| formula | case | functional | remark | energy with respect to 0.5 SrZrO₃ + 0.5 SrSnO₃ in their perovskite phases [meV per formula unit] |
|---|---|---|---|---|
| perovskite-phase SrZrO₃ with Sn occupying 4 of the Zr sites in 8 formula units | single SQS, relaxed to zero stress | r²SCAN+rVV10 | not checked against measurements | -39.2 |